According to TASK on r2SCAN+rVV10 geometries, a short-circuited IrO₂(101)/P4mm-PbZr₀.₅Ti₀.₅O₃(001)/IrO₂(101) heterostructure with O-terminated IrO₂ at both interfaces (11 cation planes thick, ending in PbO, ordered alloy, rutile IrO2 strained to fit the film, single domain) (remark: the same calculation in r2SCAN+rVV10 missed its lab check; the electrode is strained by up to 5.9%; an interface reacted; includes any change in the interface's bonding) has a change in electron Schottky barrier height on polarization reversal (P away from minus toward the electrode) of 0.60 eV.
According to HSE06 on r2SCAN geometries, In2O3 (Ia-3) with S on 4.17% of the O sites (1.9×10²¹ cm⁻³) (periodic array of neutral dopants, at the undoped r2SCAN lattice, no spin-orbit coupling) (remark: not checked against measurements) has a shift of the valence band maximum on doping, referenced to the host atomic cores of 0.014 eV, a VBM spectral weight of 94 %, a S contribution to the valence band maximum of 4.4 %, an EC(doped) − EC(undoped) with the host cores aligned of 0.170 eV, a CBM spectral weight of 95 % and a S contribution to the conduction band minimum of 2.7 %.
At the HISS level, the magnesium-hydrogen pair (Mg_Hf–Hᵢ) in HfZrO₄ (HZO) (space group Pc) (net magnetization 0 μB (q = +1), 1 μB (q = 0)) (remark: one charge is never the lowest (negative U); one vibration describes it poorly; from an extrapolated curve; such values missed their lab check) shows a Huang–Rhys factor in charge state +1, starting from the geometry of charge state 0 of 47 and a Huang–Rhys factor in charge state 0, starting from the geometry of charge state +1 of 130.
At the binary-encounter-Bethe (BEB) theory on G0W0 levels//ωB97X-D3(BJ) level, gaseous GaBr3(NCMe) (name: (acetonitrile)tribromogallium) (remark: not checked against measurements) shows an electron energy at which the ionization cross section peaks of 66 eV.
According to DFT-r2SCAN, an O atom (bonded to 1 Ga and 3 Zn; 3.46 Å from the defect) at an O vacancy (charge 0; the missing O was bonded to 2 Ga and 2 Zn; nearest metals Ga at 1.3 Å, Zn at 1.8 Å, Zn at 2.0 Å, Ga at 2.4 Å and Ga at 3.2 Å) in In-Ga-Zn oxide (amorphous, 1:2:1 metal atomic ratio) (remark: not checked against measurements; a learned potential made the glass; includes a lasting rearrangement of the glass; with the core hole its sign may differ) has an O 1s binding energy shift in the initial-state approximation, relative to the O mean in the pristine film of 0.09 eV and an initial-state chemical shift of the O 1s XPS binding energy from the same atom's defect-free value of -0.11 eV.
At the harmonic transition-state theory on r2SCAN+rVV10//rev-vdW-DF2 level, the reaction SiH3Cl* → SiH2Cl* + H* on Ni/Si-terminated NiSi(111) precovered with 8.6 CO per nm² (1.16 nm² cell) (remark: the same calculation in rev-vdW-DF2 missed its lab check on clean surfaces' barriers; the surface itself rearranges; the layer rearranges into a higher form than its reference, and a lower one may exist) shows a log10 of the reverse rate constant in s⁻¹ at 300 °C, per site at unit coverages of 2.7.
According to r2SCAN+rVV10+SOC, interstitial Fe inside the layer in free-standing monolayer InSe (remark: its charges may be different centres; such values missed their lab check) has a (2+/+) charge transition level above the VBM of -0.36 eV, a (2+/+) charge transition level below the CBM of 2.41 eV and a (+2/+1) charge transition level relative to the vacuum level of -6.60 eV.
At the ωB97M-V/SMD//B3LYP-D4 with 12 explicit outer waters level, aqueous [NbO(H3SiO4)2(OH)(H2O)2] (octahedral, singlet, ligand bound by 2 O, protonated at O ×6; ligand, in any protonation state: silicate) shows a total outer-water charge (IAO) of 0.35 e.
At the HSE06 ΔSCF level, an O atom (bonded to 2 Al at 1.84 to 2.01 Å and 2 In at 2.06 to 2.29 Å; 4.4 Å from the defect's centre; 0.6 Å into the amorphous In3GaZn2O8 from the interface) at an O vacancy (charge +2; 1.2 Å into the amorphous Al2O3 from the interface) in a stack of amorphous Al₂O₃ film on amorphous In₃GaZn₂O₈ (remark: atoms' shifts narrowly missed their lab check; one small model of the interface; includes a wider rearrangement of the stack) shows an O 1s binding energy shift with respect to the same atom without the defect of 1.29 eV.
According to DFT-PBEsol, the band of the antisymmetric Si-C stretch of CH3 bonded to Si (mixed with the rock of CH3 bonded to Si; skeletal bend at Si bonded to two C and two O; one mode per cell) at the reacting site after the step O-H* + SiMe3(OMe) → O-SiMe2(OMe)* + CH4 on OH-terminated α-cristobalite SiO₂(101) with 4.9 single Si-OH groups per nm² (lateral cell size 1.6 nm²) (remark: not checked against measurements; the product may have lower forms) has an out-of-plane IR intensity per cell of 11 km/mol.
At the DFT-r2SCAN level, an O atom (bonded to 1 In and 2 Zn; to 2 In and 2 Zn without the defect; 2.28 Å from the defect) at an O vacancy holding two H (charge +2; as one H on metal and a hydroxyl; the missing O was bonded to 1 Ga and 3 Zn; nearest metals Zn at 1.9 Å, Zn at 2.0 Å, Zn at 2.3 Å, Ga at 3.1 Å and Zn at 3.4 Å) in In-Ga-Zn oxide (amorphous, 2:1:3 metal atomic ratio) (remark: such values missed their lab check; a learned potential made the glass) shows an oxygen-17 quadrupolar coupling C_Q of 3.58 MHz and a quadrupolar asymmetry of 0.27.
At the DFT-PBEsol level, (P, Li) co-doped rutile TiO₂ with 3 P and 1 Li on Ti sites in 16 formula units (most favorable arrangement found, P1 symmetry, no external stress) (remark: not checked against measurements; the rutile cell can't hold a distortion that may lower it) shows a lowest zone-centre optical mode frequency (48-atom cell, LO–TO splitting neglected) of 82 cm⁻¹ and a highest Γ-point optical phonon frequency (48-atom cell, without LO-TO splitting) of 1086 cm⁻¹.
At the RPBE ΔSCF on r2SCAN+rVV10 geometries level, a Cl atom (in Cl3Ti; bonded to Ti; one of 3 alike) of the adsorbed product of the step TiCl4 → TiCl3* + Cl* on pristine Ag(111) (adsorption density 0.87 nm⁻²) (remark: not checked against measurements; the product may have lower forms) shows a Cl 2p3/2 binding energy shift relative to Cl bonded to Ti in gas-phase TiCl₄ (work function of the adsorbate-free surface added) of -2.88 eV.
At the HSE06 on r2SCAN geometries level, an In atom (bonded to 6 O; 3.62 Å from the defect) at interstitial H (charge +1; as a hydroxyl; nearest metals Zn at 2.4 Å, In at 2.7 Å, In at 2.8 Å, In at 3.0 Å and In at 3.5 Å) in amorphous oxide of In and Zn in the atomic ratio 5:1 (remark: such values missed their lab check, which had only other elements; a learned potential made the glass; the sign means little, as η is near 1) shows a ¹¹⁵In C_Q of -102 MHz.
At the rev-vdW-DF2 level, the CH₃Cl* → CH₃* + Cl* step on the (001) face of Al/Cu-terminated η2-CuAl, indexed with b < c < a (remark: this method missed its lab check) shows a barrier height from the adsorbed reactant to the transition state of 0.50 eV and an Ea,app (from the gas-phase reactant) of 0.06 eV.
At the DD-r2SCAN + one-dimensional multiphonon theory with HSE06 coupling level, Ti on Ga's site next to a vacancy of O in beta-Ga2O3 (space group C2/m) (on the Ga site with 6 O neighbours at a mean 2.00 Å and the O site with 3 Ga neighbours at a mean 1.87 Å, net spin 1 μB at charge +2 and 0 μB at charge +1, in a metastable form at charge +2) (remark: one charge is never the lowest (negative U); the pair isn't bound at some charges; the host also self-traps holes; the repulsion is overstated; such values missed their lab check badly, and real capture can be far faster) shows a hole capture cross section by direct multiphonon emission at 300 K for the defect in charge state +1 of 7e-23 cm².